Simulation summary

With DFT-LDA, we obtain for NiCo2Sn2 in Pmma (on the lattice of NiCo2Ge2) a DOS near EF (about ±0.2 eV) of 0.696 states/eV per atom and a maximum local spin moment of 0.000 μB.

With DFT (PBEsol), we obtain for rubidium uranate in I4/mmm a low-frequency dielectric constant of 11.9.

Calculations on Fr2CuF5 in P4/mmm with mBEEF yield a theoretical band-gap energy of 0.00 eV.

Calculations on BaTiS4 in C2/c with HSE06 hybrid DFT yield a formation enthalpy of -1.46 eV/atom.

Calculations on NiCuIn2 in P-6m2 with r2SCAN meta-GGA yield a formation enthalpy of 0.15 eV/atom.

Calculations on Sr2Fe2CP2 in C2/m with MS-B86bl (remark: doubtful: it includes the strain energy of another functional's geometry) yield a formation enthalpy of -0.52 eV/atom.

With DFT (PBEsol), we obtain for LAO in Pm-3m (on the lattice of LaTiO3) a mean NN distance of 2.115 Å and a mean distance d_avg of the 6 nearest atoms from the Al site of 1.953 Å.

Calculations on Mg4NiPtS8 in C2/m (+1.6% uniaxial strain along [100], other dimensions held) with DFT (PBEsol) yield an energy relative to the unstrained structure of 1.660 meV per atom and a uniaxial tensile stress (negative in compression) of 1.831 GPa.

Calculations on Sc4CoAg3 in P4/mmm (+1.2% uniaxial strain along [001]) with DFT (PBEsol) yield an average volume per atom of 18.1 Å^3/atom.

Calculations on TiPtNi2Ge2 in P4mm with HSE06 hybrid DFT yield an average volume per atom of 13.7 Å^3/atom.

With r2SCAN+rVV10, we obtain for delafossite CuInO2 in R-3m (+3.38% shear strain between [0001] and [11-20]) an energy relative to the unstrained structure of 0.848 meV per atom and a shear stress of 0.597 GPa.

Calculations on C20H12F2N4O4 in Cc with PBEsol0 (remark: doubtful: the cells may differ in a second way, such as a distortion that only some of them made, so their differences needn't come from the stated change) yield a theoretical band-gap energy of 2.99 eV.

Calculations on C10H7Sb3 in P-1 with B3LYP (remark: doubtful: the k-mesh, or the interpolation on it, may be too coarse) yield a theoretical band-gap energy of 1.64 eV.

Calculations on Ir8Ge in I4/mmm with SevenNet-l3i5 (machine-learned potential) yield a formation enthalpy of -0.02 eV/atom.

With HSE06 hybrid DFT, we obtain for InBiS2 in C2/m a DOS near EF (about ±0.2 eV) of 0.120 states/eV per atom.

With DFT (PBEsol), we obtain for MnRh3Ga2 in P-3m1 (spins 90° spiral) a mean NN distance of 2.566 Å.

With DFT-LDA, we obtain for Fe9Pt in P-6m2 (on the lattice of Ru9Pt) a theoretical band-gap energy of 0.00 eV.

With HSE12, we obtain for Cu2In3Au2 in C2/m a theoretical band-gap energy of 0.00 eV.

Calculations on AsSeF in P6_3mc with r2SCAN meta-GGA (remark: without LO-TO splitting) yield a highest optical phonon frequency at Γ of 328 cm⁻¹.

Calculations on SnSi7C2Ge6 in R3m (-0.8% biaxial strain in the (0001) plane) with BEEF-vdW yield an energy relative to the unstrained structure of 1.572 meV per atom and a mean in-plane stress σ∥ (positive = tensile) of -1.575 GPa.

Calculations on Ta3Co2Cu in P4/mmm with EAM (force field) (remark: doubtful: it relaxed to a cell whose proportions differ from the given one's by over 8%) yield a bulk modulus K of 135 GPa.

With DFT (PBEsol), we obtain for In2B4PSb5 in P3m1 (+0.75% biaxial strain in the (0001) plane) a theoretical band-gap energy of 0.00 eV.

With rev-vdW-DF2, we obtain for Bi3InS6 in R3m (at 1.5 GPa) an average volume per atom of 24.3 Å^3/atom.

Calculations on Co2NiIr2Al5 in P-1 (C2/m order) with MACE-MPA-0 (machine-learned potential) yield an average volume per atom of 12.7 Å^3/atom.